crystal, space group, method, result, measured
LaHoS3, No. 11, r²SCAN, mean atomic volume 24 Å^3/atom, -
Tl3Y2USe6, C2/m, r2SCAN+rVV10, shortest Y–Se distance 2.87 angstrom; shortest U–Se distance 2.93 angstrom; shortest Tl–Se distance 3.27 angstrom, -
CaPd3Sb2, C2/m, r²SCAN, electric field gradient V_zz at Ca 1.39 ×10²¹ V/m²; asymmetry parameter of the electric field gradient at Ca 0.47; Ca quadrupolar coupling magnitude 1.37 MHz; highest nuclear quadrupole resonance frequency of calcium 0.287 MHz, -
Ge2As2O7, No. 2, HSE, computed E_gap 5.2 eV, -
ScCrTaO6, No. 102, r2SCAN+U, Cr quadrupolar coupling magnitude 31.2 MHz; highest nuclear quadrupole resonance frequency of chromium 15.7 MHz; electric field gradient V_zz at Ta 15.2 ×10²¹ V/m²; asymmetry parameter of the electric field gradient at Ta 0.11; Ta quadrupolar coupling magnitude 1167 MHz; highest nuclear quadrupole resonance frequency of tantalum 250 MHz, -
NiCu15, No. 187, r²SCAN, R(450 nm) 61 %; R(550 nm) 66 %; R(633 nm) 69 %; R(650 nm) 69 %, -
L12 YbAl3, -, r²SCAN, electric field gradient V_zz at Yb 0.00 ×10²¹ V/m²; electric field gradient V_zz at Al 1.70 ×10²¹ V/m²; asymmetry parameter of the electric field gradient at Al 0.00; Al quadrupolar coupling magnitude 6.01 MHz; highest nuclear quadrupole resonance frequency of aluminum 1.80 MHz, -
wurtzite InAs, No. 186, r2SCAN+rVV10, electron effective mass in the ab plane 0.022 mₑ; m_e*[001] 0.026 mₑ, "InAs (phase not stated): electron mass = 0.023 m_e (single crystal, 77 K, n-type, band-edge mass extrapolated to zero field, infrared cyclotron resonance); InAs (zincblende, F-43m): electron mass = 0.024 m_e"